DFT results

[rev-vdW-DF2] Zr substituting for one Rh atom at a depth of 3.7 Å in Rh(100): height h of Zr above the top atoms of the bare surface = -3.72 Å, off-site displacement of Zr = 0.02 Å, distance from the zirconium atom to its nearest rhodium neighbor = 2.73 Å, net Bader charge of Zr = 1.56 e, largest shift in a host atom's position = 0.11 Å